[r2SCAN+rVV10] P63/mmc Co(0001) on Fm-3m TaN(100): work of separation W_sep = 3.22 J m⁻², shortest distance across the interface = 2.49 angstrom, contact potential difference (CPD) = 1.92 eV
[r2SCAN+rVV10] cubic BaSnO3 (110) covered by orthorhombic LiB3O5 (100): work of separation W_sep = 1.57 J m⁻², shortest distance across the interface = 1.38 angstrom, interface dipole barrier = 1.28 eV